DFT results

* Ba2NbWN5 (space group Cmc21, orthorhombic): DFT-r2SCAN mean Bader charge (Ba) 1.48 e, mean Bader charge (Nb) 2.26 e, mean Bader charge (W) 2.36 e, mean Bader charge (N) -1.52 e
* C6H4Cl3NO2S (space group P21/c, monoclinic): r²SCAN+rVV10 mean Bader charge (C) -0.01 e, mean Bader charge (H) 0.11 e, mean Bader charge (O) -1.35 e, mean Bader charge (N) -0.53 e, mean Bader charge (S) 2.89 e, mean Bader charge (Cl) -0.02 e
* Ca3CoRhO6 (space group P-1, triclinic): r²SCAN+U mean Bader charge (Ca) 1.59 e, mean Bader charge (Co) 1.34 e, mean Bader charge (Rh) 1.48 e, mean Bader charge (O) -1.26 e
* Ba3Ga4Al2 (space group C2/m, monoclinic): DFT-r2SCAN mean Bader charge (Ba) 1.16 e, mean Bader charge (Ga) -1.11 e, mean Bader charge (Al) 0.49 e
* Ag2Te2S5 (space group Ima2, orthorhombic): r²SCAN+rVV10 mean Bader charge (Ag) 0.45 e, mean Bader charge (Te) 1.20 e, mean Bader charge (S) -0.66 e
* Mg3PtIn3Ge2 (space group P-62m, hexagonal): DFT-r2SCAN mean Bader charge (Mg) 1.59 e, mean Bader charge (Pt) -2.10 e, mean Bader charge (In) 0.21 e, mean Bader charge (Ge) -1.64 e
* Na3PuI6 (space group C2, monoclinic): r²SCAN+U mean Bader charge (Na) 0.87 e, mean Bader charge (Pu) 1.81 e, mean Bader charge (I) -0.74 e
* YIrB4 (space group Pbam, orthorhombic): DFT-r2SCAN mean Bader charge (Y) 1.82 e, mean Bader charge (Ir) -0.39 e, mean Bader charge (B) -0.36 e
* Dy5Au2Bi (space group I4/mcm, tetragonal): DFT-r2SCAN mean Bader charge (Dy) 1.32 e, mean Bader charge (Au) -2.29 e, mean Bader charge (Bi) -1.94 e
* Ba3Pt7B2 (space group R-3m, rhombohedral): DFT-r2SCAN mean Bader charge (Ba) 1.26 e, mean Bader charge (Pt) -0.62 e, mean Bader charge (B) 0.30 e
* Pd6AuSn2 (space group C2/m, monoclinic): DFT-r2SCAN mean Bader charge (Pd) -0.23 e, mean Bader charge (Au) -0.26 e, mean Bader charge (Sn) 0.83 e
* La5Ru2Au (space group I4/mcm): DFT-r2SCAN mean Bader charge (La) 1.04 e, mean Bader charge (Ru) -1.68 e, mean Bader charge (Au) -1.86 e
* NiCo3F8 (space group P1, triclinic): r²SCAN+U mean Bader charge (Ni) 1.51 e, mean Bader charge (Co) 1.56 e, mean Bader charge (F) -0.77 e
* Ti4Ni2P3 (space group Amm2, orthorhombic): DFT-r2SCAN mean Bader charge (Ti) 1.26 e, mean Bader charge (Ni) -0.22 e, mean Bader charge (P) -1.53 e
* Sr2Pd2Pt (space group Immm, orthorhombic): DFT-r2SCAN mean Bader charge (Sr) 1.35 e, mean Bader charge (Pd) -0.79 e, mean Bader charge (Pt) -1.11 e
* Y12MgCo5 (space group Immm, orthorhombic): DFT-r2SCAN mean Bader charge (Mg) -1.53 e, mean Bader charge (Co) -2.05 e